Relaxed structures from a DFT study of the gas-phase oxidative addition Ru(CO)3 + HBr → RuHBr(CO)3

They can include metastable forms and fragments. Learned potentials proposed many of the starting structures.

A free molecule (1 Br, 3 C, 1 H, 3 O and 1 Ru atoms, singlet), relaxed in ωB97X-D3(BJ):
9
pbc="F F F"
Ru -0.116 -0.265 0.101
Br -2.111 -1.701 0.191
C -0.821 0.658 1.683
O -1.275 1.226 2.55
C 0.289 -1.092 -1.632
O 0.47 -1.528 -2.66
C 1.548 0.598 0.203
O 2.56 1.125 0.263
H -0.544 0.98 -0.699

The reactants' complex (1 Br, 3 C, 1 H, 3 O and 1 Ru atoms, singlet), relaxed in ωB97X-D3(BJ):
9
pbc="F F F"
Ru 0.05 -0.125 0.301
C 1.76 0.504 0.599
O 2.83 0.857 0.818
C 0.576 -0.68 -1.449
O 0.825 -0.836 -2.558
C -0.645 1.398 1.229
O -1.046 2.406 1.603
Br -2.217 -1.308 0.277
H -2.133 -2.216 -0.82
